Computed values

tetragonal Ni₂ScSi₃ (#139) | DFT-PBEsol | phonon-limited resistivity along the most conductive direction at 300 K 18.92 μΩ-cm | electrical resistivity anisotropy ratio (max/min) 3.45 | electron-phonon resistivity at 77 K in the Ziman approximation 2.76 μΩ-cm | relative temperature coefficient of the electron-phonon resistivity, d(ln ρ)/dT, at 300 K 0.391 % per K | Drude relaxation time at 300 K 12.2 fs | DFT-PBEsol intraband plasma frequency 4.03 eV
cubic W₃Ti (#225), (110) facet | DFT-r2SCAN | E_vac − EF 4.8 eV
HoPtSn (P-62m) | DFT-r2SCAN (remark: 4f levels left out) | calculated band gap 0.0 eV
orthorhombic RhNi₂Nd₂ (#64) | DFT-r2SCAN | ρ_calc 8.86 g/cm³ | energy relative to competing phases 17 meV per atom | electronic DOS g(EF) 0.58 per eV per atom
monoclinic VZnBiO₅ (#14) | DFT-HSE06 | calculated smallest direct band-gap energy Eg,dir 4.31 eV
Au2InGa (Pmmn) | r2SCAN, from the optical spectrum | intraband plasma energy ħω_p 7.30 eV
orthorhombic AuCa₃ (#62), (031) facet | r2SCAN+rVV10 | E_vac − EF 3.0 eV
LiCaP (Pnma) | r2SCAN+U | ρ_calc 2.27 g/cm³ | energy relative to competing phases -80 meV per atom